According to PET-OMat corrected by r²SCAN+U, Li4Ni3CoP4O16 [Pm] has a difference between the largest and the smallest expansion along the cell's axes, from 300 K to 1200 K, in dynamics under a potential corrected by DFT of 7.0 10⁻⁶/K and a size of the mean linear thermal expansion from 300 to 1200 K of 17.7 10⁻⁶/K.
According to PET-OMat corrected by r²SCAN, NiGeO3 [R-3] has a difference between the largest and the smallest expansion along the cell's axes, from 300 K to 1200 K, in dynamics under a potential corrected by DFT of 2.9 10⁻⁶/K and a size of the mean linear thermal expansion from 300 to 1200 K of 10.2 10⁻⁶/K.
According to PET-OMat corrected by r²SCAN, 6H-BaTcO3 [P63/mmc] has a difference between the largest and the smallest expansion along the cell's axes, from 300 K to 1200 K, in dynamics under a potential corrected by DFT of 1.5 10⁻⁶/K and a size of the mean linear thermal expansion from 300 to 1200 K of 10.6 10⁻⁶/K.
At the PET-OMat corrected by r²SCAN level, VTi2O5 [C2/c] shows a difference between the largest and the smallest expansion along the cell's axes, from 300 K to 1200 K, in dynamics under a potential corrected by DFT of 3.5 10⁻⁶/K and a size of the mean linear thermal expansion from 300 to 1200 K of 8.7 10⁻⁶/K.